Simulation summary

GGA-PBEsol predicts that SnOS [P213] has a calculated band gap of 0.2 eV. GGA-PBEsol gives Nb2Si2CN [P4mm, #99] a calculated band gap of 0.0 eV. GGA-PBEsol gives normal spinel magnesium aluminum oxide (-1% [001] uniaxial strain) a calculated band gap of 5.2 eV. HSE06@PBE gives GaBAsSb [R3m] a calculated band gap of 1.2 eV. GGA-PBEsol gives rhombohedral Sb [R-3m] (+1% uniaxial strain along [1-100], other dimensions held) a calculated band gap of 0.0 eV. Experiment gives unstrained Sb (amorphous) a band gap of 0.1 eV. PBE0 gives cubic aluminium antimonide a calculated band gap of 2.5 eV. When AlSb (F-43m) is measured, the band gap is 1.6 eV (sphalerite, 298 K). GGA-PBE gives InBN2 [P-4m2] (-2% biaxial strain in the (001) plane) a calculated band gap of 0.7 eV. r²SCAN predicts that AgCo2W [P4/mmm, #123] has a calculated band gap of 0.0 eV. GW (G0W0 from PBE) gives AlInScN3 [P3m1, #156] a calculated band gap of 2.8 eV. GGA-PBEsol predicts that rorisite (CaFCl) [P4/nmm, #129] (at 2 gigapascals) has a calculated band gap of 5.5 eV. rSCAN gives SrP [P-62m, #189] a calculated band gap of 0.8 eV. PBEsol+D3(BJ) gives AlBNAs [R3m, #160] (-1% [0001] uniaxial strain) a calculated band gap of 0.2 eV. r²SCAN gives rocksalt rubidium bromide a calculated band gap of 4.9 eV. Experimentally, RbBr (Fm-3m) has a band gap of 7.2 eV (rock salt, mostly low-temperature values). HSE06@PBE gives gallium orthoborate [R-3c, #167] (in the unit cell of LuBO3) a calculated band gap of 2.8 eV. revPBE predicts that hcp yttrium [P6_3/mmc, #194] has a calculated band gap of 0.0 eV. In experiments on it, the band gap is 0 eV (α, a metal, no gap). HSE06@PBE gives zincblende gallium(III) phosphide [F-43m, #216] (-0.8% (001) biaxial strain) a calculated band gap of 2.2 eV. Experimentally, unstrained GaP (zincblende, F-43m) has a band gap of 2.25 eV (300 K).